MnRhAsO (Pmmn, orthorhombic), collinear uudd ordering by GAM -> net magnetization 0.00 Bohr magnetons per atom
CrTi2HfN4 (Cmmm, orthorhombic) by GGA-PBEsol -> net magnetization 0.12 Bohr magnetons per atom
AgMnSe2 (R3m, rhombohedral) by SCAN -> net magnetization 1.00 Bohr magnetons per atom
TaVSi6C8 (Pm, monoclinic), uniaxially strained by +3% along [100] by r²SCAN -> net magnetization 0.07 Bohr magnetons per atom
Mn3Co2Pt3Ni4 (P2/m, monoclinic), +3.38% [100]/[010] shear strain by GGA-PBEsol -> net magnetization 1.27 Bohr magnetons per atom
TiTaFeCo (F-43m) by HSE (remark: doubtful) -> net magnetization 0.46 Bohr magnetons per atom
Mn2Co3NiAu2N (Fmm2, orthorhombic), biaxially strained by -0.75% in the (001) plane by GGA-PBEsol -> net magnetization 1.10 Bohr magnetons per atom
HfNi6Al (Amm2, orthorhombic), using the HfPd6Al cell parameters by r²SCAN -> net magnetization 0.10 Bohr magnetons per atom